First-principles data

Crystal, System, Functional, Remark, Transition level above valence band of bixbyite In2O3 (+1/0) [eV], Transition level above valence band of bixbyite In2O3 (+1/-1) [eV]
interstitial hydrogen near the interface between amorphous Al₂O₃ and bixbyite In₂O₃(001), "7.3 Å into the bixbyite In2O3 from interface 1, bonded to 1 O at charge +1, bonded to 2 In at charge -1", HISS, one site in one model; one charge is only metastable; its depth differs with its charge; the same calculation in HSE06 missed its lab check, 6.05, 4.43